Simulation summary

r²SCAN+rVV10 run on O-adsorbed InP(110) (θ = 16.3 O/nm², initially adsorbate-free surface), 1.47 nm^2 surface supercell (remark: a rebuilt layer, which a real surface needn't reach; from a provisional projection) finished: average In-P back-bond ICOHP before surface modification (bonds that stay intact, surface In that receives 1 added O) = -4.35 eV, ICOHP_avg,after of retained In–P back bonds for surface In coordinated by 1 added O = -4.56 eV